First-principles data

We ran scalar-relativistic LDA on a two-atom system of uncharged H and Nb in free space (lowest-lying state found, measured from the free-atom dissociation limit) (remark: not checked against measurements) and found that its interaction energy (0.25 Å apart) is 542.0 eV, its interaction energy (0.3 Å apart) is 375.1 eV, its interaction energy (0.35 Å apart) is 270.9 eV, its interaction energy (0.4 Å apart) is 199.5 eV, its interaction energy (0.45 Å apart) is 148.2 eV and its interaction energy (0.5 Å apart) is 110.9 eV.
When an isolated pair of neutral V and Pt atoms (lowest electronic state found, relative to the separate atoms) is calculated with scalar-relativistic ωB97M-V (remark: not checked against measurements; lacks spin-orbit coupling, which matters here), the interaction energy (1 Å apart) is 143.2 eV, the interaction energy (1.1 Å apart) is 86.73 eV, the interaction energy (1.2 Å apart) is 52.06 eV, the interaction energy (1.3 Å apart) is 30.40 eV, the interaction energy (1.4 Å apart) is 17.02 eV and the interaction energy (1.5 Å apart) is 8.826 eV.
We ran scalar-relativistic Hartree-Fock on an isolated pair of neutral Al and Nb atoms (lowest electronic state found, relative to the separate atoms) (remark: not checked against measurements) and found that its interaction energy (0.2 Å apart) is 9924.4 eV, its interaction energy (0.25 Å apart) is 6103.9 eV, its interaction energy (0.3 Å apart) is 3977.9 eV, its interaction energy (0.35 Å apart) is 2738.1 eV, its interaction energy (0.4 Å apart) is 1972.4 eV and its interaction energy (0.45 Å apart) is 1454.8 eV.
We ran scalar-relativistic PBE0 on a two-atom system of uncharged P and Ti in free space (lowest-lying state found, measured from the free-atom dissociation limit) (remark: not checked against measurements) and found that its interaction energy (1.6 Å apart) is 2.072 eV, its interaction energy (1.8 Å apart) is -1.516 eV and its interaction energy (2 Å apart) is -2.572 eV.
When a two-atom system of uncharged Ca and Fe in free space (lowest-lying state found, measured from the free-atom dissociation limit) is calculated with scalar-relativistic CCSD(T) (remark: not checked against measurements; less sure, as one determinant describes the pair poorly), the interaction energy (1.8 Å apart) is 2.554 eV.
We ran scalar-relativistic LDA on a two-atom system of uncharged Be and Cl in free space (lowest-lying state found, measured from the free-atom dissociation limit) (remark: not checked against measurements) and found that its interaction energy (0.7 Å apart) is 82.22 eV, its interaction energy (0.8 Å apart) is 54.61 eV, its interaction energy (0.9 Å apart) is 35.01 eV, its interaction energy (1 Å apart) is 20.84 eV, its interaction energy (1.1 Å apart) is 11.08 eV and its interaction energy (1.2 Å apart) is 4.632 eV.
We ran scalar-relativistic LDA on a two-atom system of uncharged C and Nb in free space (lowest-lying state found, measured from the free-atom dissociation limit) (remark: not checked against measurements) and found that its interaction energy (0.9 Å apart) is 57.18 eV, its interaction energy (1 Å apart) is 30.45 eV, its interaction energy (1.1 Å apart) is 14.24 eV, its interaction energy (1.2 Å apart) is 4.696 eV, its interaction energy (1.3 Å apart) is -0.927 eV and its interaction energy (1.4 Å apart) is -4.173 eV.
We ran scalar-relativistic LDA on an isolated pair of neutral Ne and Cl atoms (lowest electronic state found, relative to the separate atoms) (remark: not checked against measurements) and found that its interaction energy (0.125 Å apart) is 8759.2 eV, its interaction energy (0.15 Å apart) is 6455.8 eV, its interaction energy (0.2 Å apart) is 3801.8 eV, its interaction energy (0.25 Å apart) is 2389.6 eV, its interaction energy (0.3 Å apart) is 1586.6 eV and its interaction energy (0.35 Å apart) is 1109.7 eV.
We ran scalar-relativistic ωB97M-V on a two-atom system of uncharged Ne and Hf in free space (lowest-lying state found, measured from the free-atom dissociation limit) (remark: not checked against measurements) and found that its interaction energy (0.6 Å apart) is 571.4 eV and its interaction energy (0.7 Å apart) is 323.6 eV.
When an isolated pair of neutral Te and Pt atoms (lowest electronic state found, relative to the separate atoms) is calculated with scalar-relativistic ωB97M-V (remark: not checked against measurements; lacks spin-orbit coupling, which matters here), the interaction energy (2 Å apart) is -1.000 eV and the interaction energy (2.2 Å apart) is -2.925 eV.
When a two-atom system of uncharged Fe and Ir in free space (lowest-lying state found, measured from the free-atom dissociation limit) is calculated with scalar-relativistic MP2 (remark: not checked against measurements; lacks spin-orbit coupling, which matters here), the interaction energy (1 Å apart) is 137.7 eV, the interaction energy (1.1 Å apart) is 80.38 eV, the interaction energy (1.2 Å apart) is 45.69 eV, the interaction energy (1.6 Å apart) is 4.383 eV and the interaction energy (1.8 Å apart) is -0.368 eV.
When an isolated pair of neutral Na and Br atoms (lowest electronic state found, relative to the separate atoms) is calculated with scalar-relativistic Hartree-Fock (remark: not checked against measurements), the interaction energy (0.2 Å apart) is 7409.4 eV, the interaction energy (0.25 Å apart) is 4676.9 eV, the interaction energy (0.3 Å apart) is 3068.9 eV, the interaction energy (0.35 Å apart) is 2085.3 eV, the interaction energy (0.4 Å apart) is 1465.9 eV and the interaction energy (0.45 Å apart) is 1065.7 eV.
When a two-atom system of uncharged Ni and Cd in free space (lowest-lying state found, measured from the free-atom dissociation limit) is calculated with scalar-relativistic ωB97M-V (remark: not checked against measurements), the interaction energy (1.3 Å apart) is 39.71 eV, the interaction energy (1.4 Å apart) is 25.51 eV, the interaction energy (1.5 Å apart) is 16.41 eV, the interaction energy (1.6 Å apart) is 10.55 eV, the interaction energy (1.8 Å apart) is 4.202 eV and the interaction energy (2 Å apart) is 1.241 eV.
We ran scalar-relativistic PBE0 on a two-atom system of uncharged Ag and Cd in free space (lowest-lying state found, measured from the free-atom dissociation limit) (remark: not checked against measurements) and found that its interaction energy (0.35 Å apart) is 8721.8 eV, its interaction energy (0.4 Å apart) is 6004.4 eV, its interaction energy (0.45 Å apart) is 4328.8 eV, its interaction energy (0.5 Å apart) is 3218.2 eV, its interaction energy (0.6 Å apart) is 1836.8 eV and its interaction energy (0.7 Å apart) is 1049.0 eV.
We ran scalar-relativistic PBE0 on a two-atom system of uncharged Li and Kr in free space (lowest-lying state found, measured from the free-atom dissociation limit) (remark: not checked against measurements) and found that its interaction energy (0.8 Å apart) is 69.62 eV, its interaction energy (0.9 Å apart) is 48.46 eV, its interaction energy (1 Å apart) is 34.18 eV, its interaction energy (1.1 Å apart) is 24.06 eV, its interaction energy (1.2 Å apart) is 16.80 eV and its interaction energy (1.3 Å apart) is 11.64 eV.
We ran scalar-relativistic LDA on an isolated pair of neutral H and Kr atoms (lowest electronic state found, relative to the separate atoms) (remark: not checked against measurements) and found that its interaction energy (2 Å apart) is 0.216 eV, its interaction energy (2.2 Å apart) is 0.066 eV, its interaction energy (2.4 Å apart) is -0.004 eV and its interaction energy (2.6 Å apart) is -0.034 eV.
We ran scalar-relativistic PBE0 on a two-atom system of uncharged Zn and Cd in free space (lowest-lying state found, measured from the free-atom dissociation limit) (remark: not checked against measurements) and found that its interaction energy (2.4 Å apart) is 0.576 eV, its interaction energy (2.6 Å apart) is 0.234 eV, its interaction energy (2.8 Å apart) is 0.069 eV and its interaction energy (3 Å apart) is -0.007 eV.
When a two-atom system of uncharged As and Pd in free space (lowest-lying state found, measured from the free-atom dissociation limit) is calculated with scalar-relativistic Hartree-Fock (remark: not checked against measurements), the interaction energy (2.2 Å apart) is -0.141 eV.
We ran scalar-relativistic MP2 on a two-atom system of uncharged Zn and Os in free space (lowest-lying state found, measured from the free-atom dissociation limit) (remark: not checked against measurements) and found that its interaction energy (0.9 Å apart) is 269.1 eV.
When a two-atom system of uncharged Re and Pt in free space (lowest-lying state found, measured from the free-atom dissociation limit) is calculated with scalar-relativistic r2SCAN (remark: not checked against measurements), the interaction energy (0.45 Å apart) is 7687.5 eV, the interaction energy (0.5 Å apart) is 5384.9 eV, the interaction energy (0.6 Å apart) is 2733.8 eV, the interaction energy (0.7 Å apart) is 1500.8 eV, the interaction energy (0.8 Å apart) is 859.2 eV and the interaction energy (0.9 Å apart) is 505.5 eV.
We ran scalar-relativistic MP2 on a two-atom system of uncharged Nb and Pt in free space (lowest-lying state found, measured from the free-atom dissociation limit) (remark: not checked against measurements) and found that its interaction energy (0.35 Å apart) is 10719.6 eV, its interaction energy (0.7 Å apart) is 1136.6 eV, its interaction energy (0.8 Å apart) is 671.3 eV, its interaction energy (0.9 Å apart) is 399.0 eV and its interaction energy (1 Å apart) is 240.1 eV.
When an isolated pair of neutral He and Ga atoms (lowest electronic state found, relative to the separate atoms) is calculated with scalar-relativistic Hartree-Fock (remark: not checked against measurements), the interaction energy (0.07 Å apart) is 7599.7 eV, the interaction energy (0.1 Å apart) is 4460.3 eV, the interaction energy (0.125 Å apart) is 3119.4 eV, the interaction energy (0.15 Å apart) is 2280.5 eV, the interaction energy (0.2 Å apart) is 1312.0 eV and the interaction energy (0.25 Å apart) is 805.3 eV.
We ran scalar-relativistic CCSD(T) on a two-atom system of uncharged S and Ti in free space (lowest-lying state found, measured from the free-atom dissociation limit) (remark: not checked against measurements) and found that its interaction energy (1 Å apart) is 70.65 eV, its interaction energy (1.1 Å apart) is 44.84 eV, its interaction energy (1.2 Å apart) is 28.82 eV, its interaction energy (1.3 Å apart) is 17.45 eV, its interaction energy (1.4 Å apart) is 9.480 eV and its interaction energy (1.5 Å apart) is 4.131 eV.
When a two-atom system of uncharged Ti and Br in free space (lowest-lying state found, measured from the free-atom dissociation limit) is calculated with scalar-relativistic CCSD(T) (remark: not checked against measurements), the interaction energy (0.9 Å apart) is 188.6 eV, the interaction energy (1 Å apart) is 121.3 eV, the interaction energy (1.1 Å apart) is 79.16 eV, the interaction energy (1.2 Å apart) is 52.28 eV, the interaction energy (1.3 Å apart) is 33.96 eV and the interaction energy (1.4 Å apart) is 21.44 eV.